DFT results

1. Ba4PI2Br3 (space group No. 8): PBEsol (remark: doubtful: the cell and its end members may not have kept one structure) energy of mixing from Ba4PI5 and Ba4PBr5 in the C2/m structure 9.919 meV/atom